Computed values

* orthorhombic Ba$_{2}$YCu$_{2}$CoO$_{7}$ (112) surface (Pmmm): r²SCAN γ$_{surf}$ 1.01 J/m^2